Computed values

Formula  Space group  experiment  Theory  Remark  Result
Ba(SH)I  P6_3mc  -  r2SCAN+rVV10  -  volume 33 Å³/atom
ringwoodite (Mg2SiO4)  -  formation enthalpy -2127 kJ/mol (ringwoodite, 298 K)  r²SCAN  -  energy of formation -3.0 eV/atom
RuBe2  P6_3/mmc  -  r²SCAN  the magnetic order is undecided  net moment 0.1 μB/atom
ZrMnSi2  Immm  -  r²SCAN  -  depth of absorption at 30.4 nm by TDDFT 14.8 nm; depth of absorption at 58.4 nm by TDDFT 28.6 nm; reflectance at 30.4 nm by TDDFT 1.22 %; reflectance at 58.4 nm by TDDFT 12.5 %